Calculated properties

monoclinic Ge1 Mg2 O6 Si1 (Cc, monoclinic), +3.6% uniaxial strain along [010]
functional: SevenNet-l3i5 (machine-learned potential)
energy relative to the unstrained cell: 4.377 meV/atom
uniaxial stress, positive in tension: 3.223 GPa

tetragonal Ba1 Hf2 O6 Sr1 (P4/mmm, tetragonal)
functional: r2SCAN
energy of formation: -3.74 eV per atom

alpha-Zr (P6_3/mmc, hexagonal)
functional: revTPSS
density of states within about 0.2 eV of the Fermi level: 0.991 states/eV per atom

TiTaRuCu (P4mm)
functional: PBEsol
density of states within about 0.2 eV of the Fermi level: 0.590 states/eV per atom
mean Fermi velocity: 2.748 10⁵ m/s

monoclinic ordered GeS0.25Se0.75 (Pm, monoclinic)
functional: vdW-DF-C09
hole mass (harmonic mean over directions): 0.385 m_e

tetragonal ordered Ta0.5Nb0.5Ru (P4/mmm, tetragonal)
functional: PET-OMat-S (machine-learned potential)
remark: without LO-TO splitting
top optical phonon: 195 cm⁻¹

rhombohedral ordered Sn0.125Si0.875 (R3m, rhombohedral), +2% biaxial strain in the (0001) plane
functional: PBE
strain normal to the (0001) plane: -0.764 %

trigonal Re1 S1 Se1 (P-3m1, trigonal)
functional: r2SCAN
remark: doubtful: it includes the strain energy of another functional's geometry
energy of formation: -0.21 eV per atom

ordered NbS1.5Se0.5, nanosheet
functional: GFN1-xTB (tight binding)
density of states within about 0.2 eV of the Fermi level: 1.342 states/eV per atom
mean in-plane Young's modulus of the sheet: 44.62 N/m

monoclinic ordered Sn0.5Si0.5O2 (P2_1, monoclinic), +1% biaxial strain in the (010) plane, other dimensions held
functional: PBEsol
energy relative to the unstrained cell: 0.118 meV/atom
mean in-plane stress, positive in tension: 0.508 GPa

orthorhombic ordered Hf0.25Zr0.75S2 (Amm2, orthorhombic)
functional: PBE
hole mass (harmonic mean over directions): 0.385 m_e

trigonal Al1 C1 Ta1 Ti1 (P-3m1, trigonal), P-3m1 order with 0% unlike pairs
functional: r2SCAN
density of states within about 0.4 eV of the Fermi level: 0.301 states/eV per atom